Computed values

P₆S₃ (C2/c) | r²SCAN+D4 | total magnetic moment per atom 0.00 μB per atom
IrLa₂Si₂ (Cc) | DFT (PBE) | mass per unit volume 7.88 g/cc | decomposition energy (negative if stable) 77 meV per atom | cohesive energy of the solid 5.80 eV/atom | DOS at the Fermi level 0.70 per eV per atom
Be₄WHfC₄ (P6₃/mmc) | DFT (r2SCAN) | mass per unit volume 8.64 g/cc | decomposition energy (negative if stable) 64 meV per atom | cohesive energy of the solid 6.36 eV/atom | DOS at the Fermi level 0.06 per eV per atom
AuCsSe₃ (C2/c), gap: HSE06, wavelength: 589, thickness: 500 | r²SCAN+rVV10 with independent particles and HSE06's gap, where absorption reaches 1 per μm (remark: by direct transitions alone, 0.35 eV above the indirect gap) | absorption onset (α = 1 μm⁻¹) 2.09 eV
BaBeSi2O6 (Cc) | hybrid DFT (HSE06) | calculated electronic band gap 7.29 eV
In₂ScLiCl₆ (Fm3̄m) | r²SCAN+rVV10 | enthalpy of formation -1.84 eV/atom
Mn2NBr (I-42d) | DFT (r2SCAN) | atomic volume 18.4 Å^3/atom
Li₈Sb₂O₁₀ (Pc) | DFT (r2SCAN) | mass per unit volume 4.16 g/cc | decomposition energy (negative if stable) 20 meV per atom | cohesive energy of the solid 4.22 eV/atom
IrSrBaH₅ (P4̄m2) | DFT (r2SCAN) | mass per unit volume 5.76 g/cc | decomposition energy (negative if stable) 16 meV per atom | cohesive energy of the solid 3.50 eV/atom
HoAgSe2 (P212121) | DFT (r2SCAN) | atomic volume 24.6 Å^3/atom
Pt₂TeI₂ (I4̄m2) | hybrid DFT (HSE06) | calculated smallest direct band-gap energy Eg,dir 1.99 eV
AlPtZr (P6̄m2) | DFT (r2SCAN) | mass per unit volume 9.69 g/cc | cohesive energy of the solid 5.97 eV/atom | DOS at the Fermi level 0.664 per eV per atom